Compound, Method, Remark, Result
"HF with TFA additive at 255 °C, 7000 Pa", B3LYP-D3(BJ) saddle energies with OrbMol vibrations in Eyring rates, "the pressure is the additive's, beside 1,000 Pa of HF", "additive-assisted fraction of the nitride etch rate 0.96; log10 etch rate (nitride, nm/min) -1.48; log₁₀ S (selectivity for nitride) 4.11"
"HF with CC(F)(F)C(=O)O, 145 °C, 3000 Pa", PBE-D3, "the pressure is the additive's, beside 1,000 Pa of HF", "additive-assisted fraction of the nitride etch rate 0.83; co-reactant-assisted TS energy on oxide 0.01 eV; log10 etch rate (nitride, nm/min) 0.57; log₁₀ S (selectivity for nitride) 6.06"